3R-moly disulfide, Ba_Mo center / r2SCAN+rVV10 (remark: this charge state isn't settled) / barium Bader net charge at a total defect charge of 0 1.25 e / barium Bader net charge at a total defect charge of -1 1.22 e / barium Bader net charge at a total defect charge of -2 1.19 e / barium Bader net charge at a total defect charge of -3 1.13 e
wurtzite indium mononitride in P63mc, Ba_In center / DFT (r2SCAN) / barium Bader net charge at a total defect charge of 0 1.38 e